DFT results

MoTe3O9 [P31c] was studied in DD-r2SCANH with spin-orbit coupling, where its lowest direct band-to-band transition energy minus band gap in DD-r2SCANH equals 0.05 eV.